* gas-phase electron-impact dissociative ionization Nb(CF3)Cl4 + e⁻ → Nb(CF3)Cl3⁺ (rearranged) + Cl + 2e⁻: ωB97M-V//ωB97X-D3(BJ) (remark: not checked against measurements) thermochemical reaction threshold ΔE(0 K) 11.18 eV
* Cr(CO)5⁻ + N2 channel of dissociative attachment to Cr(CO)5(N2) in the gas phase: r2SCAN-D4//ωB97X-D3(BJ) (remark: not checked against measurements) thermochemical reaction threshold ΔE(0 K) -1.40 eV
* gas-phase dissociative ionization e⁻ + TeMe(OSiMe3) → TeMe⁺ + OSiMe3 + 2 e⁻: PBE0-D3(BJ)//ωB97X-D3(BJ) (remark: not checked against measurements) thermochemical reaction threshold ΔE(0 K) 10.98 eV
* gas-phase dissociative ionization e⁻ + In(NMe2)2 → In(NMe2) + NMe2⁺ (rearranged) + 2 e⁻: CCSD(T)//ωB97X-D3(BJ) (remark: not checked against measurements) thermochemical reaction threshold ΔE(0 K) 6.38 eV
* the gas-phase ion-pair formation e⁻ + Cr(C2H4)(CO)4 → Cr(CO)4⁻ + C2H4⁺ + e⁻: r2SCAN-D4//ωB97X-D3(BJ) (remark: not checked against measurements) thermochemical reaction threshold ΔE(0 K) 9.66 eV
* gas-phase ion-pair formation e⁻ + YCp2H → YCpH⁺ + Cp⁻ + e⁻: B2GP-PLYP-D3(BJ)//ωB97X-D3(BJ) (remark: not checked against measurements) thermochemical reaction threshold ΔE(0 K) 8.34 eV
* the gas-phase dissociative electron attachment e⁻ + BMe2Ph → BMePh + CH3⁻: PBE0-D3(BJ)//ωB97X-D3(BJ) (remark: not checked against measurements) thermochemical reaction threshold ΔE(0 K) 4.37 eV
* gas-phase ion-pair formation e⁻ + Cr(CO)5(NCMe) → Cr(CO)5⁻ + MeCN⁺ + e⁻, NCMe: acetonitrile: r2SCAN-D4//ωB97X-D3(BJ) (remark: not checked against measurements; the double hybrid and the other functionals disagree) thermochemical reaction threshold ΔE(0 K) 10.65 eV
* gas-phase ion-pair formation e⁻ + Cu(MeCp)2 → Cu(MeCp)⁺ + MeCp⁻ + e⁻: B2GP-PLYP-D3(BJ)//ωB97X-D3(BJ) (remark: not checked against measurements) thermochemical reaction threshold ΔE(0 K) 7.34 eV
* gas-phase dissociative electron attachment e⁻ + Ge(allyl)Cl3 → Ge(allyl)Cl2 + Cl⁻: CCSD(T)//ωB97X-D3(BJ) (remark: not checked against measurements) thermochemical reaction threshold ΔE(0 K) 0.48 eV
* gas-phase dissociative ionization e⁻ + SiI(NMe2)3 → SiI(NMe2)2 + NMe2⁺ (rearranged) + 2 e⁻: B2GP-PLYP-D3(BJ)//ωB97X-D3(BJ) (remark: not checked against measurements) thermochemical reaction threshold ΔE(0 K) 9.81 eV
* gas-phase dissociative ionization e⁻ + SiCpCl3 → SiCl3 + Cp⁺ + 2 e⁻: CCSD(T)//ωB97X-D3(BJ) (remark: not checked against measurements) thermochemical reaction threshold ΔE(0 K) 11.69 eV
* process e⁻ + Nb(C(CH3)3)F4(g) → NbF4⁺(g) + C(CH3)3(g) + 2 e⁻: PBE0-D3(BJ)//ωB97X-D3(BJ) (remark: not checked against measurements) thermochemical reaction threshold ΔE(0 K) 10.07 eV
* electron-induced dipolar dissociation of gaseous SeCl(NiPr2) into Cl⁻ and Se(NiPr2)⁺: ωB97M-V//ωB97X-D3(BJ) (remark: not checked against measurements) thermochemical reaction threshold ΔE(0 K) 6.28 eV
* gas-phase dissociative electron attachment e⁻ + WCl5(NEt2) → WCl5 + NEt2⁻: B2GP-PLYP-D3(BJ)//ωB97X-D3(BJ) (remark: not checked against measurements) thermochemical reaction threshold ΔE(0 K) 1.91 eV
* gas-phase dissociative electron attachment e⁻ + GaMe2(SiCl3) → GaMe2⁻ + SiCl3: CCSD(T)//ωB97X-D3(BJ) (remark: not checked against measurements) thermochemical reaction threshold ΔE(0 K) 2.13 eV
* the gas-phase dissociative ionization e⁻ + SiCl3(OSiMe3) → SiCl3⁺ + OSiMe3 + 2 e⁻: CCSD(T)//ωB97X-D3(BJ) (remark: not checked against measurements) thermochemical reaction threshold ΔE(0 K) 13.84 eV
* gas-phase dissociative ionization e⁻ + InCl3(OMe2) → InCl2(OMe2) + Cl⁺ + 2 e⁻: CCSD(T)//ωB97X-D3(BJ) (remark: not checked against measurements) thermochemical reaction threshold ΔE(0 K) 16.89 eV
* gas-phase dissociative ionization e⁻ + Hf(NHtBu)(OMe)3 → Hf(OMe)3⁺ + NHtBu + 2 e⁻: B2GP-PLYP-D3(BJ)//ωB97X-D3(BJ) (remark: not checked against measurements) thermochemical reaction threshold ΔE(0 K) 10.28 eV
* gas-phase dissociative electron attachment e⁻ + CoCp(CO)(CNMe) → Co(CO)(CNMe)⁻ + Cp, CNMe: methyl isocyanide: r2SCAN-D4//ωB97X-D3(BJ) (remark: not checked against measurements; the double hybrid and the other functionals disagree; a ground state's spin is unsure) thermochemical reaction threshold ΔE(0 K) 2.72 eV
* gas-phase ion-pair formation e⁻ + Cu(acac)(PMe3) → Cu(PMe3)⁺ + acac⁻ + e⁻, acac: acetylacetonato: ωB97M-V//ωB97X-D3(BJ) (remark: not checked against measurements) thermochemical reaction threshold ΔE(0 K) 6.67 eV
* the gas-phase ion-pair formation e⁻ + SbH(NEtMe)2 → SbH(NEtMe)⁻ + NEtMe⁺ (rearranged) + e⁻: CCSD(T)//ωB97X-D3(BJ) (remark: not checked against measurements) thermochemical reaction threshold ΔE(0 K) 6.26 eV
* the gas-phase dissociative ionization e⁻ + Mo(NtBu)2(NMe2)2 → Mo(NtBu)2(NMe2) + NMe2⁺ (rearranged) + 2 e⁻: ωB97M-V//ωB97X-D3(BJ) (remark: not checked against measurements) thermochemical reaction threshold ΔE(0 K) 8.85 eV
* gas-phase dissociative ionization e⁻ + AsH2(hmds) → AsH(hmds) + H⁺ + 2 e⁻, hmds: bis(trimethylsilyl)amido: ωB97M-V//ωB97X-D3(BJ) (remark: not checked against measurements) thermochemical reaction threshold ΔE(0 K) 16.28 eV
* gas-phase dissociative ionization e⁻ + MnCp(CO)2(CNMe) → MnCp(CO)2 + CNMe⁺ + 2 e⁻, CNMe: methyl isocyanide: r2SCAN-D4//ωB97X-D3(BJ) (remark: the double hybrid and the other functionals disagree; a ground state's spin is unsure) thermochemical reaction threshold ΔE(0 K) 13.41 eV
* gas-phase dissociative electron attachment e⁻ + SbH2(NHtBu) → SbH2⁻ + NHtBu: CCSD(T)//ωB97X-D3(BJ) (remark: not checked against measurements) thermochemical reaction threshold ΔE(0 K) 1.03 eV
* gas-phase dissociative electron attachment e⁻ + Sn(hmds)(OH) → Sn(OH) + hmds⁻, hmds: bis(trimethylsilyl)amido: ωB97M-V//ωB97X-D3(BJ) (remark: not checked against measurements) thermochemical reaction threshold ΔE(0 K) 0.92 eV
* the gas-phase dissociative ionization e⁻ + TiPh(OMe)3 → Ti(OMe)3⁺ + Ph + 2 e⁻: PBE0-D3(BJ)//ωB97X-D3(BJ) (remark: not checked against measurements) thermochemical reaction threshold ΔE(0 K) 9.40 eV
* gas-phase DI process e⁻ + SiCl2(C4H8O) → SiCl(C4H8O)⁺ + Cl + 2 e⁻, thf: tetrahydrofuran: CCSD(T)//ωB97X-D3(BJ) (remark: not checked against measurements) thermochemical reaction threshold ΔE(0 K) 10.00 eV
* gas-phase dissociative electron attachment e⁻ + NiCl2(NCMe) → NiCl(NCMe)⁻ (rearranged) + Cl, NCMe: acetonitrile: r2SCAN-D4//ωB97X-D3(BJ) (remark: not checked against measurements; the double hybrid and the other functionals disagree) thermochemical reaction threshold ΔE(0 K) 1.47 eV
* the gas-phase ion-pair formation e⁻ + Mg(NH2)(NHtBu) → Mg(NHtBu)⁺ (rearranged) + NH2⁻ + e⁻: r2SCAN-D4//ωB97X-D3(BJ) (remark: not checked against measurements) thermochemical reaction threshold ΔE(0 K) 9.48 eV
* gas-phase dissociative ionization e⁻ + P(OH)(OiPr)2 → P(OiPr)2⁺ + OH + 2 e⁻: ωB97M-V//ωB97X-D3(BJ) (remark: not checked against measurements) thermochemical reaction threshold ΔE(0 K) 10.42 eV